gaseous NbCl4(NEtMe)⁻, doublet, anion of: tetrachloro(ethylmethylamido)niobium
functional: ωB97X-D3(BJ)
largest Cl–Nb–N bond angle: 107 degrees